According to r2SCAN+rVV10, Co(CO)3(NO) on the (101) face of low-cristobalite SiO2 bearing 4.9 single silanol groups per nm² (adsorbed as the whole molecule, 0.61 per square nanometre) has a shortest hydrogen bond (O-H···O, from the surface's H to the acceptor) of 2.06 Å and a largest change in Co-C bond length on adsorption of -0.010 Å.